Relaxed structures from a DFT study of these cases:
- an O dangling bond (backed by two Al) with F in place of the O near the interface of amorphous Al2O3 on monolayer MoS2
- an O dangling bond (backed by two Al) near the interface of amorphous Al2O3 on monolayer MoS2

They can include metastable forms and reference structures, such as a clean host or a free molecule. Learned potentials proposed many of the starting structures, and made any amorphous part.

A periodic cell (Al60FH7Mo16O93S32), relaxed in r2SCAN+rVV10:
209
Lattice="12.6898 0 0 0 10.9897 0 0 0 19.6064" pbc="T T T"
S 3.641 1.623 1.53
S 6.813 1.62 1.539
S 9.974 1.619 1.547
S 5.223 4.361 1.536
S 8.393 4.362 1.539
S 11.568 4.362 1.535
S 0.463 7.111 1.51
S 3.648 7.102 1.521
S 6.809 7.109 1.54
S 9.968 7.12 1.533
S 2.064 9.854 1.534
S 5.232 9.858 1.532
S 8.392 9.863 1.542
S 11.531 9.862 1.548
S 0.435 1.634 1.605
S 2.042 4.362 1.556
Mo 2.056 0.706 3.088
Mo 5.224 0.703 3.09
Mo 8.391 0.702 3.104
Mo 11.549 0.697 3.114
Mo 3.637 3.449 3.099
Mo 6.808 3.449 3.101
Mo 0.459 3.47 3.127
Mo 9.982 3.455 3.102
Mo 2.054 6.204 3.08
Mo 5.223 6.189 3.095
Mo 8.394 6.192 3.094
Mo 11.567 6.204 3.075
Mo 0.448 8.939 3.071
Mo 3.651 8.93 3.082
Mo 6.813 8.944 3.098
Mo 9.971 8.946 3.107
S 3.639 1.611 4.643
S 11.559 4.401 4.644
S 0.464 7.117 4.635
S 3.637 7.108 4.648
S 9.985 7.11 4.647
S 2.043 9.836 4.596
S 5.221 9.86 4.649
S 0.463 1.618 4.665
S 6.802 1.617 4.661
S 9.974 1.625 4.667
S 2.058 4.39 4.66
S 5.221 4.36 4.66
S 8.395 4.364 4.663
S 6.808 7.109 4.654
S 11.569 9.85 4.657
S 8.389 9.861 4.668
H 1.988 10.634 6.555
H 8.329 6.987 6.768
H 3.222 2.34 7.306
O 2.247 2.647 7.345
O 11.313 3.549 7.356
O 2.295 10.91 7.433
O 11.64 6.617 7.691
O 8.512 6.917 7.717
O 10.534 9.177 7.652
O 12.346 0.652 7.815
O 4.722 2.053 7.762
O 0.75 8.917 7.848
F 9.517 1.633 7.911
O 6.64 4.583 8.013
O 1.054 5.355 8.04
O 3.855 4.808 8.088
Al 11.977 4.927 8.115
Al 1.351 1.309 8.194
Al 11.34 2.083 8.232
Al 10.216 7.584 8.188
Al 11.991 9.89 8.208
Al 0.765 7.164 8.285
O 2.727 7.587 8.297
Al 5.253 3.621 8.387
Al 2.206 4.087 8.436
O 4.564 9.908 8.421
Al 2.523 9.388 8.455
Al 7.124 6.096 8.61
O 5.617 7.155 8.58
Al 5.187 0.625 8.668
Al 3.962 6.436 8.752
O 6.86 1.093 9.1
O 0.433 2.739 9.167
Al 8.577 1.431 9.396
Al 5.536 8.746 9.369
O 2.348 1.124 9.646
O 11.564 4.874 9.857
O 10.098 7.264 9.899
O 10.841 1.971 9.968
O 0.245 7.338 9.995
O 12.02 9.925 9.996
O 2.583 3.775 10.131
O 9.371 0.051 10.156
O 5.236 3.401 10.183
O 6.899 9.362 10.246
O 2.173 9.672 10.222
O 7.597 6.219 10.316
O 4.869 0.572 10.478
O 3.692 6.175 10.508
Al 1.568 2.389 10.625
O 8.025 2.601 10.626
Al 11.734 3.336 10.705
Al 11.216 0.303 10.814
Al 6.203 1.945 10.85
Al 11.527 6.454 10.755
Al 3.135 0.177 10.933
O 4.659 8.581 10.891
Al 0.587 8.878 10.896
Al 3.969 4.459 11.091
Al 8.239 10.126 11.09
Al 8.927 7.184 11.322
O 0.161 0.937 11.377
Al 3.426 7.57 11.629
Al 5.636 9.966 11.749
O 0.47 3.269 11.822
Al 6.823 5.642 11.784
O 9.17 8.867 11.863
O 7.059 0.201 11.992
O 10.534 3.588 12.047
O 2.601 1.695 12.125
Al 8.824 3.158 12.067
O 10.235 6.278 12.108
O 1.769 7.961 12.132
O 12.564 5.734 12.247
O 5.303 4.983 12.275
O 12.059 8.449 12.307
O 3.917 10.384 12.409
O 10.64 10.863 12.501
O 5.871 2.305 12.616
O 2.861 4.403 12.623
O 7.695 4.348 12.684
O 7.726 6.829 12.742
Al 0.75 1.562 12.906
Al 10.566 9.146 13.044
Al 0.994 4.459 13.083
Al 10.936 4.994 13.106
Al 0.47 7.2 13.129
O 8.816 1.834 13.201
O 6.207 9.047 13.193
O 4.014 7.149 13.312
Al 7.078 1.272 13.619
Al 3.199 2.73 13.603
Al 10.314 1.083 13.71
Al 6.076 3.844 13.684
O 1.411 0.057 13.786
Al 3.15 10.846 13.864
Al 3.384 5.615 14.009
O 11.997 1.581 14.077
O 1.469 2.883 14.125
Al 8.094 5.768 14.111
O 1.558 5.904 14.135
Al 4.913 8.41 14.17
O 12.175 4.38 14.306
O 9.628 4.85 14.319
O 4.325 3.911 14.476
O 9.463 8.67 14.478
O 3.739 1.319 14.65
O 12.099 7.179 14.658
O 6.869 2.645 14.82
O 6.541 5.282 14.807
Al 7.489 9.166 14.761
O 6.95 10.93 14.804
O 3.656 9.514 14.924
O 11.705 9.777 14.892
Al 0.257 10.973 15.097
O 9.774 0.462 15.217
Al 12.589 2.86 15.382
O 6.027 8.267 15.507
Al 0.054 5.672 15.664
O 8.445 6.608 15.73
O 3.641 5.898 15.809
Al 10.11 7.163 15.772
Al 9.907 4.38 16.04
Al 12.538 8.4 15.985
Al 10.032 9.83 16.028
O 10.8 2.85 16.224
Al 4.417 4.361 16.248
O 1.143 9.655 16.194
O 0.501 1.32 16.255
Al 4.082 1.463 16.404
O 11.004 5.709 16.401
O 8.248 9.651 16.435
O 0.675 4.143 16.476
Al 2.878 9.552 16.505
Al 7.069 0.048 16.649
Al 7.022 2.781 16.588
Al 7.086 5.54 16.6
O 0.966 7.029 16.618
Al 9.853 1.427 16.686
O 3.351 3.037 16.81
O 8.334 4.162 16.782
O 10.9 8.382 16.77
O 5.737 1.344 16.881
O 8.163 1.469 17.145
O 5.904 4.115 17.05
Al 2.64 6.643 17.113
O 3.011 0.225 17.196
Al 5.57 8.106 17.199
O 3.637 8.17 17.324
O 10.583 0.028 17.476
Al 1.969 3.846 17.619
Al 1.361 0.808 17.681
O 6.314 6.675 17.688
O 5.949 9.817 17.694
H 11.346 10.878 18.069
O 2.628 5.313 18.203
H 5.441 10.256 18.387
O 1.525 2.383 18.557
O 0.351 10.843 18.695
H 0.575 9.986 19.059
H 1.036 2.379 19.401

A periodic cell (Al60FH7Mo16O93S32), relaxed in r2SCAN+rVV10:
209
Lattice="12.6898 0 0 0 10.9897 0 0 0 19.6064" pbc="T T T"
S 3.66 1.612 1.53
S 6.832 1.609 1.539
S 9.994 1.609 1.547
S 5.243 4.35 1.535
S 8.413 4.351 1.539
S 11.588 4.352 1.534
S 0.483 7.1 1.51
S 3.668 7.091 1.52
S 6.829 7.098 1.54
S 9.988 7.109 1.533
S 2.083 9.844 1.533
S 5.252 9.848 1.532
S 8.411 9.852 1.542
S 11.55 9.852 1.548
S 0.454 1.623 1.605
S 2.062 4.351 1.555
Mo 2.075 0.696 3.087
Mo 5.243 0.692 3.09
Mo 8.41 0.691 3.104
Mo 11.569 0.686 3.114
Mo 3.657 3.438 3.098
Mo 6.827 3.438 3.101
Mo 10.001 3.444 3.102
Mo 0.479 3.46 3.126
Mo 2.073 6.194 3.079
Mo 5.242 6.178 3.094
Mo 8.414 6.181 3.094
Mo 11.587 6.193 3.075
Mo 0.467 8.929 3.07
Mo 3.671 8.919 3.08
Mo 6.832 8.934 3.097
Mo 9.99 8.935 3.106
S 3.658 1.6 4.643
S 11.579 4.39 4.643
S 0.484 7.107 4.635
S 3.657 7.097 4.647
S 10.004 7.099 4.647
S 2.062 9.825 4.596
S 5.24 9.849 4.649
S 0.482 1.607 4.665
S 6.821 1.606 4.661
S 9.994 1.614 4.667
S 5.24 4.349 4.659
S 2.078 4.38 4.659
S 8.414 4.353 4.663
S 6.827 7.098 4.653
S 8.409 9.85 4.668
S 11.588 9.839 4.657
H 1.99 10.638 6.553
H 8.334 6.992 6.766
H 3.228 2.346 7.304
O 2.252 2.652 7.343
O 11.317 3.555 7.355
O 2.299 10.915 7.43
O 10.539 9.182 7.649
O 11.646 6.622 7.689
O 8.519 6.922 7.714
O 12.351 0.657 7.812
O 4.728 2.059 7.759
O 0.755 8.921 7.845
F 9.522 1.637 7.907
O 6.646 4.588 8.01
O 1.06 5.36 8.036
O 3.861 4.814 8.085
Al 11.982 4.932 8.113
Al 1.356 1.314 8.191
Al 11.344 2.088 8.229
Al 10.222 7.589 8.186
Al 11.996 9.895 8.205
Al 0.77 7.169 8.282
O 2.733 7.592 8.294
Al 5.258 3.626 8.385
Al 2.212 4.093 8.433
O 4.569 9.913 8.418
Al 2.528 9.393 8.452
Al 7.13 6.101 8.608
O 5.623 7.161 8.576
Al 5.193 0.631 8.665
Al 3.967 6.441 8.749
O 6.866 1.099 9.097
O 0.438 2.744 9.164
Al 8.583 1.436 9.393
Al 5.541 8.752 9.365
O 2.353 1.13 9.642
O 11.569 4.879 9.855
O 10.104 7.269 9.896
O 10.846 1.976 9.965
O 0.251 7.343 9.992
O 12.025 9.93 9.993
O 2.589 3.78 10.128
O 9.376 0.056 10.153
O 5.242 3.406 10.18
O 6.904 9.368 10.242
O 2.178 9.678 10.219
O 7.603 6.225 10.313
O 4.875 0.577 10.475
O 3.698 6.18 10.505
Al 1.574 2.394 10.622
O 8.031 2.606 10.624
Al 11.74 3.34 10.702
Al 11.221 0.308 10.811
Al 6.209 1.95 10.847
Al 11.533 6.458 10.753
Al 3.141 0.183 10.93
O 4.664 8.586 10.887
Al 0.592 8.883 10.893
Al 3.975 4.465 11.088
Al 8.245 10.131 11.087
Al 8.933 7.189 11.319
O 0.165 0.943 11.373
Al 3.432 7.575 11.626
Al 5.641 9.971 11.745
O 0.476 3.275 11.819
Al 6.829 5.648 11.782
O 9.176 8.872 11.861
O 7.064 0.207 11.989
O 10.54 3.592 12.044
O 2.606 1.701 12.121
Al 8.83 3.163 12.065
O 10.241 6.282 12.105
O 1.775 7.966 12.129
O 12.57 5.74 12.244
O 5.309 4.989 12.272
O 12.064 8.454 12.305
O 3.923 10.39 12.406
O 10.645 10.869 12.498
O 5.877 2.31 12.613
O 2.866 4.409 12.62
O 7.701 4.354 12.681
O 7.732 6.834 12.74
Al 0.755 1.567 12.903
Al 10.572 9.151 13.042
Al 0.999 4.464 13.081
Al 10.942 4.998 13.103
Al 0.475 7.205 13.126
O 8.822 1.839 13.198
O 6.213 9.052 13.189
O 4.02 7.154 13.309
Al 7.084 1.277 13.616
Al 3.205 2.735 13.6
Al 10.32 1.088 13.707
Al 6.082 3.849 13.681
O 1.417 0.063 13.781
Al 3.156 10.851 13.861
Al 3.389 5.62 14.006
O 12.003 1.586 14.074
O 1.475 2.888 14.122
Al 8.1 5.772 14.109
O 1.564 5.909 14.133
Al 4.919 8.415 14.167
O 12.181 4.385 14.304
O 9.634 4.854 14.317
O 4.331 3.916 14.473
O 9.468 8.675 14.475
O 3.745 1.324 14.647
O 12.104 7.183 14.656
O 6.875 2.65 14.817
O 6.547 5.287 14.804
Al 7.496 9.17 14.758
O 6.956 10.935 14.801
O 3.663 9.52 14.921
O 11.71 9.781 14.888
Al 0.263 10.976 15.093
O 9.78 0.467 15.214
Al 12.595 2.864 15.379
O 6.033 8.271 15.503
Al 0.06 5.676 15.662
O 8.452 6.612 15.727
O 3.647 5.903 15.806
Al 10.117 7.167 15.769
Al 9.914 4.383 16.037
Al 12.544 8.405 15.982
Al 10.037 9.835 16.025
O 10.807 2.854 16.222
Al 4.424 4.366 16.244
O 1.151 9.657 16.183
O 0.507 1.323 16.252
Al 4.089 1.468 16.4
O 11.01 5.713 16.399
O 8.254 9.655 16.432
O 0.681 4.147 16.474
Al 2.885 9.556 16.5
Al 7.075 0.053 16.645
Al 7.028 2.786 16.585
Al 7.093 5.544 16.597
O 0.972 7.033 16.616
Al 9.86 1.431 16.683
O 3.358 3.042 16.807
O 8.34 4.167 16.779
O 10.905 8.386 16.767
O 5.743 1.349 16.878
O 5.91 4.119 17.048
O 8.169 1.474 17.142
Al 2.646 6.648 17.11
O 3.017 0.229 17.192
Al 5.576 8.111 17.195
O 3.644 8.175 17.32
O 10.588 0.031 17.474
Al 1.976 3.852 17.615
Al 1.368 0.815 17.678
O 6.32 6.68 17.684
O 5.954 9.822 17.691
H 11.35 10.876 18.066
O 2.634 5.318 18.201
H 5.445 10.261 18.381
O 1.534 2.389 18.555
O 0.358 10.841 18.682
H 0.602 10.014 19.098
H 1.045 2.384 19.399

A periodic cell (Al60FH7Mo16O93S32), relaxed in HSE06+D3(BJ):
209
Lattice="12.6898 0 0 0 10.9897 0 0 0 19.6064" pbc="T T T"
S 0.432 1.691 1.635
S 3.635 1.678 1.572
S 6.805 1.675 1.579
S 9.968 1.673 1.587
S 2.035 4.417 1.596
S 5.216 4.415 1.577
S 8.387 4.415 1.58
S 11.562 4.418 1.578
S 0.457 7.164 1.558
S 3.64 7.155 1.567
S 6.802 7.162 1.582
S 9.963 7.173 1.576
S 2.055 9.908 1.579
S 5.225 9.912 1.573
S 8.386 9.916 1.583
S 11.526 9.916 1.589
Mo 2.049 0.764 3.108
Mo 5.216 0.756 3.11
Mo 8.384 0.756 3.123
Mo 11.545 0.752 3.131
Mo 0.452 3.524 3.146
Mo 3.63 3.503 3.12
Mo 6.8 3.502 3.122
Mo 9.976 3.508 3.123
Mo 5.215 6.242 3.117
Mo 8.388 6.245 3.115
Mo 2.046 6.257 3.106
Mo 11.561 6.256 3.101
Mo 0.44 8.993 3.097
Mo 3.644 8.984 3.104
Mo 6.806 8.998 3.118
Mo 9.964 9 3.128
S 3.633 1.665 4.642
S 11.553 4.452 4.648
S 0.456 7.17 4.64
S 9.978 7.163 4.648
S 2.036 9.895 4.598
S 5.215 9.914 4.649
S 0.456 1.672 4.661
S 6.795 1.67 4.659
S 9.968 1.677 4.664
S 2.051 4.44 4.662
S 5.213 4.413 4.66
S 8.388 4.416 4.662
S 3.63 7.163 4.651
S 6.801 7.163 4.654
S 8.382 9.916 4.667
S 11.561 9.906 4.657
H 2.006 10.62 6.573
H 8.334 6.973 6.782
H 3.223 2.324 7.334
O 2.255 2.626 7.367
O 11.335 3.526 7.362
O 2.285 10.886 7.458
O 11.649 6.585 7.703
O 8.515 6.898 7.726
O 10.552 9.144 7.67
O 12.35 0.634 7.833
O 4.73 2.042 7.779
F 9.512 1.627 7.921
O 0.751 8.89 7.866
O 6.628 4.579 8.025
O 3.853 4.795 8.107
Al 11.991 4.898 8.129
O 1.062 5.335 8.058
Al 1.351 1.293 8.213
Al 11.345 2.067 8.239
Al 10.229 7.554 8.198
Al 11.998 9.869 8.226
Al 0.763 7.139 8.301
O 2.726 7.57 8.315
Al 5.252 3.609 8.403
O 4.569 9.902 8.423
Al 2.21 4.067 8.455
Al 2.508 9.366 8.474
Al 7.119 6.087 8.619
O 5.612 7.145 8.59
Al 5.189 0.615 8.683
Al 3.96 6.421 8.768
O 6.86 1.086 9.117
O 0.442 2.725 9.178
Al 8.58 1.416 9.406
Al 5.523 8.737 9.372
O 2.344 1.106 9.662
O 11.569 4.843 9.864
O 10.1 7.227 9.902
O 10.844 1.95 9.967
O 0.236 7.315 10.004
O 12.03 9.914 10.009
O 2.592 3.752 10.143
O 9.369 0.035 10.158
O 5.24 3.385 10.192
O 6.883 9.357 10.247
O 2.165 9.657 10.234
O 7.594 6.208 10.32
O 4.869 0.554 10.487
O 3.692 6.158 10.519
Al 1.572 2.372 10.637
O 8.035 2.59 10.626
Al 11.747 3.304 10.71
Al 11.221 0.291 10.815
Al 6.215 1.931 10.848
Al 11.525 6.42 10.756
Al 3.135 0.157 10.936
O 4.645 8.571 10.888
Al 0.583 8.85 10.901
Al 3.975 4.443 11.094
Al 8.233 10.108 11.083
Al 8.932 7.158 11.322
O 0.149 0.951 11.377
Al 3.419 7.557 11.627
Al 5.634 9.964 11.732
O 0.481 3.262 11.825
Al 6.828 5.627 11.786
O 9.168 8.847 11.846
O 7.063 0.191 11.981
O 10.542 3.563 12.041
O 2.6 1.678 12.132
Al 8.834 3.141 12.066
O 10.239 6.255 12.106
O 1.762 7.936 12.124
O 12.561 5.711 12.242
O 5.309 4.97 12.271
O 12.059 8.43 12.307
O 3.915 10.37 12.405
O 10.644 10.842 12.491
O 5.888 2.291 12.604
O 2.865 4.385 12.623
O 7.702 4.332 12.672
O 7.735 6.808 12.738
Al 0.75 1.556 12.906
Al 10.562 9.126 13.026
Al 0.995 4.445 13.084
Al 10.944 4.969 13.094
Al 0.463 7.175 13.117
O 8.828 1.815 13.189
O 6.208 9.04 13.168
O 4.01 7.142 13.305
Al 7.09 1.262 13.598
Al 3.191 2.721 13.6
Al 10.322 1.062 13.696
Al 6.082 3.823 13.668
O 1.407 0.05 13.773
Al 3.143 10.849 13.848
Al 3.386 5.602 13.991
O 11.997 1.567 14.069
O 1.466 2.872 14.12
Al 8.105 5.736 14.094
O 1.559 5.891 14.115
Al 4.907 8.419 14.14
O 12.179 4.363 14.298
O 9.635 4.819 14.3
O 4.333 3.891 14.457
O 9.464 8.656 14.453
O 3.734 1.313 14.638
O 12.091 7.158 14.643
Al 7.485 9.159 14.731
O 6.876 2.627 14.799
O 6.551 5.258 14.787
O 6.952 10.919 14.775
O 3.657 9.517 14.902
O 11.705 9.762 14.879
Al 0.258 10.954 15.084
O 9.777 0.443 15.196
Al 12.584 2.843 15.371
O 6.024 8.261 15.47
Al 0.049 5.654 15.649
O 8.462 6.576 15.701
Al 10.121 7.141 15.737
O 3.637 5.868 15.787
Al 9.908 4.361 16.019
Al 12.535 8.384 15.963
Al 10.03 9.808 15.997
O 0.497 1.301 16.241
O 10.795 2.831 16.21
Al 4.428 4.341 16.219
O 1.145 9.631 16.154
Al 4.083 1.449 16.385
O 11.004 5.688 16.381
O 8.245 9.638 16.398
O 0.673 4.124 16.46
Al 2.873 9.54 16.476
Al 7.069 0.034 16.613
Al 7.025 2.764 16.56
Al 7.092 5.517 16.57
O 0.962 7.011 16.59
Al 9.851 1.404 16.661
O 10.894 8.36 16.741
O 3.36 3.026 16.793
O 8.336 4.142 16.76
O 5.737 1.325 16.854
O 5.91 4.094 17.026
O 8.161 1.451 17.116
Al 2.635 6.625 17.079
O 3.005 0.213 17.172
Al 5.57 8.088 17.156
O 3.634 8.152 17.281
O 10.572 0.005 17.455
Al 1.975 3.837 17.591
O 6.314 6.66 17.64
Al 1.364 0.807 17.663
O 5.953 9.792 17.665
H 11.336 10.852 18.039
O 2.616 5.306 18.178
H 5.47 10.216 18.378
O 1.543 2.378 18.543
O 0.349 10.832 18.652
H 0.64 10.126 19.225
H 1.044 2.379 19.375
